{"compound": "CdPb3Te4", "space_group": "R-3m, #166", "system": "Ag dopant on a Cd site, 1 of 4 replaced", "method": "GGA-PBEsol", "unit cell dimension a [angstrom]": 4.463, "cell parameter along the c axis [angstrom]": 43.63, "average distance from the dopant site to its 6 nearest neighbors [angstrom]": 2.983, "relative change in volume per atom [%]": -1.004}
{"compound": "3R-NbS2", "space_group": "R3m", "system": "sheet, 1 layer", "method": "optB88-vdW", "E_vac − EF [eV]": 6.30}
{"compound": "Al2Ga2P3As", "space_group": "Pm, #6", "method": "GGA-PBEsol", "unit cell dimension a [angstrom]": 6.745, "unit cell dimension b [angstrom]": 3.895, "cell parameter along the c axis [angstrom]": 12.91, "ρ [g/cm3]": 3.591, "mean nearest-neighbour distance [angstrom]": 2.372, "conventional unit cell angle β [°]": 100.0}
{"compound": "hafnium germanate (HfGeO4)", "space_group": "Cmmm, #65", "method": "HSE06@PBE", "computed electronic band gap [eV]": 3.19}
{"compound": "BiSbTe3", "system": "neutral Te-on-Bi antisite in a sheet, 20-atom cell", "method": "r²SCAN", "remark": "doubtful", "E_vac − EF [eV]": 4.71}
{"compound": "aluminium phosphide (AlP)", "space_group": "Pa-3, #205", "system": "neutral P vacancy, 32-atom supercell", "method": "rSCAN", "M_tot per cell [μ_B]": 1, "largest local spin magnetic moment μ_spin [μ_B]": 0.061}
{"compound": "cubic tungstic oxide", "system": "F dopant on an O site, 1 of 24 replaced", "method": "GGA-PBEsol", "remark": "doubtful", "M_tot per cell [μ_B]": 0.127, "largest local spin magnetic moment μ_spin [μ_B]": 0.033}
{"compound": "ZrHfSi2O8", "space_group": "I-4m2, #119", "system": "neutral O vacancy (site 1 of 2), 36-atom supercell, referenced to the pure elements", "method": "rVV10", "remark": "doubtful: it includes the strain energy of another functional's geometry", "energy of formation [eV]": 5.57}